derived from VASP (r2SCAN) and from the RPA on formation and cohesion (on r2SCAN's orbitals) gives Ti₆IrGa (Pm3̄) an excess of the RPA's formation energy over the functional's of 0.104 eV per atom.